{"compound": "Rh2OS2", "space_group": "P2/c", "method": "r2SCAN+rVV10", "computed bandgap energy [eV]": 0.44}
{"compound": "Sr2AlSbO5", "space_group": "P212121", "method": "r²SCAN", "computed bandgap energy [eV]": 2.27}
{"compound": "TiGeMoO6", "space_group": "P-421m", "method": "r2SCAN+U", "computed bandgap energy [eV]": 0.74}
{"compound": "Cu4OI2", "space_group": "C2", "method": "r2SCAN+rVV10", "computed bandgap energy [eV]": 0.36}
{"compound": "LiAgFeNbO5", "space_group": "Cmc21", "method": "HSE06", "computed bandgap energy [eV]": 2.81}
{"compound": "Au3IrOF4", "space_group": "P-1", "method": "r2SCAN+rVV10", "computed bandgap energy [eV]": 0.00}
{"compound": "Bi3GaSe6", "space_group": "Pnma", "method": "r²SCAN", "computed bandgap energy [eV]": 1.36}
{"compound": "Zr3O5(O2)", "space_group": "P21/c", "method": "r2SCAN+rVV10", "computed bandgap energy [eV]": 3.42}